Calculations on the reaction of WBr₂F₃ with HF to form WBrF₄ and HBr in the gas phase with transition-state theory with Eckart tunneling on ωB97M-V//ωB97X-D3(BJ) (remark: this method missed its lab check on rates; overstated, as the saddle lies below the reactants; strong spin-orbit coupling is left out) yield a decadic logarithm of the reaction rate constant in cm³ per molecule per second at 100 °C in the high-pressure limit of -11.5, a decadic logarithm of the reaction rate constant in cm³ per molecule per second at 200 °C in the high-pressure limit of -12.0, a decadic logarithm of the reaction rate constant in cm³ per molecule per second at 300 °C in the high-pressure limit of -12.2 and a decadic logarithm of the reaction rate constant in cm³ per molecule per second at 400 °C in the high-pressure limit of -12.4.

Calculations on the gas-phase ligand exchange Ni(acac)2 + SiH(CH3)3 → NiH(acac) + Si(CH3)3(OC(CH3)(CHC(CH3)(O))) (acac: acetylacetonate) with transition-state theory with Eckart tunneling on PW6B95-D3(BJ)//ωB97X-D3(BJ) (remark: not checked against measurements; a ground state's spin is unsure) yield a decadic logarithm of the reaction rate constant in cm³ per molecule per second at 100 °C in the high-pressure limit of -26.6, a decadic logarithm of the reaction rate constant in cm³ per molecule per second at 200 °C in the high-pressure limit of -24.4, a decadic logarithm of the reaction rate constant in cm³ per molecule per second at 300 °C in the high-pressure limit of -22.9 and a decadic logarithm of the reaction rate constant in cm³ per molecule per second at 400 °C in the high-pressure limit of -21.9.